Computed values

According to r2SCAN+rVV10 with HSE06 band edges, Al replacing Ti in Ba<sub>3</sub>TiS<sub>5</sub> (I4/mcm) (remark: further charges may be stable) has an emission FWHM at 300 K for electron capture in charge state 0 of 0.40 eV.
According to r2SCAN with HSE06 band edges, Zn replacing Ga in MgScGaO<sub>4</sub> (Imma) (remark: further charges may be stable) has an emission FWHM at 300 K for electron capture in charge state 0 of 0.64 eV.
At the r2SCAN with HSE06 band edges level, Pt on Ta's site in Ta2Pt3Se8 (Pbam) shows an emission FWHM at 300 K for electron capture in charge state +1 of 0.27 eV.
According to r2SCAN with HSE06 band edges, N replacing O in Ba<sub>2</sub>TiSnO<sub>6</sub> (Fm-3m) has an emission FWHM at 300 K for electron capture in charge state 0 of 0.64 eV.
At the r2SCAN with HSE06 band edges level, Zn on the S site in ordered Mg<sub>0.2</sub>Zn<sub>0.8</sub>S (P3m1) (1b site (1/3, 2/3, 0.82)) shows an emission FWHM at 300 K for electron capture in charge state +2 of 0.49 eV.
According to r2SCAN with HSE06 band edges, a missing Br atom in K<sub>2</sub>(OH)Br (P2<sub>1</sub>/m) has an emission bandwidth at 300 K for hole capture by a center of charge 0 of 0.49 eV.
At the HSE06 hybrid DFT level, Cr replacing Ga in alpha-Ga<sub>4</sub>GeO<sub>8</sub> (C2/m) (4i site at (0.24, 0, 0.64)) shows an emission FWHM at 300 K for electron capture in charge state +1 of 0.71 eV.
At the r2SCAN with HSE06 band edges level, a missing Ba atom in Ba<sub>2</sub>InTaO<sub>6</sub> (Fm-3m) (remark: further charges may be stable) shows an emission FWHM at 300 K for electron capture in charge state -1 of 0.63 eV.
According to r2SCAN with HSE06 band edges, a missing S atom in InS (Pnnm) has an emission FWHM at 300 K for electron capture in charge state +1 of 0.49 eV.
At the HSE06 hybrid DFT level, Ca on Si's site in 4H-SiC (P63mc) (site 2a at 0 0 0) shows an emission bandwidth at 300 K for hole capture by a center of charge -2 of 0.41 eV.
According to r2SCAN with HSE06 band edges, V vacancy in LiVO2(TeO3) (P212121) has an emission FWHM at 300 K for electron capture in charge state -2 of 0.72 eV.
According to r2SCAN+rVV10 with HSE06 band edges, the Cd self-interstitial in ordered Cd<sub>0.875</sub>Zn<sub>0.125</sub>Te (F-43m) (remark: further charges may be stable) has an emission bandwidth at 300 K for hole capture by a center of charge 0 of 0.29 eV.